{"formula": "Ba₄O₃(OH)₂", "sg": "P3̄m1", "xc": "DFT-HSE06", "theoretical minimum direct band gap [eV]": 3.86}
{"formula": "stannite Cu₂ZnSiTe₄(001) surface", "sg": "I4̄2m", "xc": "DFT-r2SCAN", "ionisation energy [eV]": 4.66}
{"formula": "L12 ScPt₃(111) surface", "sg": "Pm3̄m", "xc": "DFT-PBEsol", "E_surf [J/m^2]": 2.11}
{"formula": "Sc₄Bi₃(310) surface", "sg": "I4̄3d", "xc": "DFT-r2SCAN", "E_surf [J/m^2]": 0.81}